{"compound": "ScTiGeN", "space_group": "P-3m1, No. 164", "method": "PBEsol", "formation energy per atom [eV per atom]": -1.37}
{"compound": "RuCo4Ni3", "space_group": "Pmmm", "method": "mBEEF", "remark": "doubtful: it includes the strain energy of another functional's geometry", "formation energy per atom [eV per atom]": 0.04}